First-principles data

Q: What does HSE06@PBE give for Na$_{2}$Zn$_{3}$Te$_{4}$ (P$\bar{4}$3m) (+1% biaxial strain in the (111) plane, other dimensions held)?
A: The computed direct band gap is 1.790 eV.

Q: What does r2SCAN give for Cu$_{2}$InScO$_{4}$ (P$\bar{3}$m1) (on the lattice of Cu2InAlO4)?
A: The computed direct band gap is 1.923 eV.

Q: What does PBEsol give for ordered In$_{0.5}$Al$_{0.5}$P$_{0.5}$As$_{0.5}$ (Pm) (-1.5% uniaxial strain along [010])?
A: The computed direct band gap is 0.882 eV.

Q: What does PBE0 give for Sc$_{2}$YGaN$_{4}$ (Pmmm) (on the lattice of Sc2InGaN4)?
A: The computed direct band gap is 2.235 eV.